DFT results

Sr3GaO (space group Pm-3m) by hybrid DFT (HSE06) => electronic density of states near the Fermi level (within about 0.4 eV) 0.590 states/eV per atom, arithmetic mean of the Voigt and Reuss shear moduli 12.89 GPa, aggregate Young's modulus Y (VRH) 35.08 GPa, C11 44.33 GPa, C12 40.84 GPa, C44 35.04 GPa
orthorhombic SnZrSe4 (space group Imm2, no. 44), ultrathin sheet, 2-layer by rVV10 => calculated band gap Eg 0.0 eV
NbRu3Co2Al4 (space group P4mm), (110) surface, 4.2 Å film by DFT (PBEsol) => mean nearest-neighbour distance 2.457 Å, vertical distance between the film's topmost and bottommost nuclei 2.365 Å, shortest nearest-neighbor distance 2.373 Å
monoclinic HfTlSe2Cl (space group P21/m, no. 11) by hybrid DFT (HSE06) => unit cell dimension a 8.817 Å, b-axis lattice constant 3.848 Å, cell length c 9.055 Å, ρ 6.445 g/cm³, mean nearest-neighbour distance 2.688 Å, conventional unit-cell parameter β 104.8 degrees
tetragonal BeSe (beryllium selenide) (space group P4/nmm, no. 129), P_Se center, 1 of 16 replaced by PET-OMat-S+D3(BJ) (machine-learned potential) => substitutional energy 2.0 eV
triclinic HgTi2Cl4 (space group P-1, no. 2), Se_Cl center (site 2 of 2), 1 of 16 replaced by HISS (remark: doubtful: the cells may be in different spin or electronic states, so their differences needn't come from the stated change) => calculated largest energy gap near the Fermi level 1.104 eV, calculated energy of the lowest unoccupied state relative to the highest occupied state 1.104 eV
CuHg3Co4S8 (space group R-3m) by hybrid DFT (HSE06) => electronic density of states near the Fermi level (within about 0.4 eV) 0.354 states/eV per atom
Ti6C2N (space group P42/mnm), (001) surface, 9.2 Å film by DFT (r2SCAN) => E_vac − EF 3.1 eV
monoclinic Ga2S2Te (space group Cc, no. 9) by DFT (PBEsol) => volume per atom 25 Å3/atom
cubic CoIrSc2 (space group Fm-3m, no. 225), V_Sc⁰ center, supercell size: 32 atoms by HISS => electronic density of states near the Fermi level (within about 0.4 eV) 0.379 states/eV per atom, spin polarization near the Fermi level -37.28 %, largest atomic spin magnetic moment 1.675 μB
orthorhombic CoHfSi (space group Pnma, no. 62), (0 0 1) surface, 14.0 Å slab by hybrid DFT (HSE06) => E_vac − EF 3.5 eV
orthorhombic Cu2InAl3 (space group Fmm2, no. 42) by r²SCAN+D3(BJ) (remark: doubtful: it includes the strain energy of another functional's geometry) => excess enthalpy over a mechanical mixture of I4/mcm Al2Cu and I4/mcm In2Cu 64.26 meV/atom
monoclinic Ag6Sc2As4O15N (space group Cm, no. 8) by r²SCAN+rVV10 => calculated largest energy gap near the Fermi level 0.756 eV, calculated energy of the lowest unoccupied state relative to the highest occupied state 0.756 eV
hexagonal PbO (plumbous oxide) (space group P63mc, no. 186) by DFT (r2SCAN) => hole conductivity effective mass (directional harmonic mean) 1.265 mₑ
monoclinic HgZnMg6Se6Te2 (space group Cm, no. 8) by hybrid DFT (HSE06) => enthalpy of formation -1.1 eV per atom
monoclinic Cu2ScO4 (space group C2/c, no. 15), La_Sc center, 1 of 4 replaced by r²SCAN+D3(BJ)-ATM (remark: doubtful: the cells may differ in a second way, such as a distortion that only some of them made, so their differences needn't come from the stated change) => electronic density of states near the Fermi level (within about 0.4 eV) 0.178 states/eV per atom, spin polarization near the Fermi level 51.73 %, largest atomic spin magnetic moment 0.569 μB
wurtzite magnesium monosulfide, (11-20) surface, 10.1 Å slab by DFT (PBEsol) => surface formation energy 0.6 J/m²
rhombohedral SrBaPBr (space group R3m, no. 160) by hybrid DFT (HSE06) => calculated band gap Eg 2.2 eV
tetragonal AuSr8P5 (space group I-4, no. 82), V_P⁰ center (site 1 of 2), 28-atom cell, μi = μi(pure element) by optB88-vdW (remark: doubtful: it includes the strain energy of another functional's geometry) => ΔEf 3.4 eV
SnAg5Au6, film, in (010) orientation,, ~9 Å slab cut parallel to the {11-20} planes of the hexagonal parent structure by HSE12 => E_vac − EF 4.3 eV
tetragonal PtIr2 (space group I4/mmm, no. 139) by DFT (r2SCAN) => volume per atom 15 Å3/atom
stannite CZGeS (space group I-42m, no. 121), Sn_S center, 12.5% Sn-doped by DFT (r2SCAN) => unit cell dimension a 5.348 Å, cell length c 10.90 Å, avg. dopant–NN distance (4 neighbors) 2.574 Å, relative change in mean atomic volume 5.060 %
orthorhombic Ir2Si (space group Pnma, no. 62) by DFT (r2SCAN) => electronic density of states near the Fermi level (within about 0.4 eV) 0.452 states/eV per atom
monoclinic Ni6Ti5Mg (space group C2/m, no. 12), Ta_Ti center (site 2 of 3), 1 of 10 replaced by DFT (r2SCAN) => electronic density of states near the Fermi level (within about 0.4 eV) 0.927 states/eV per atom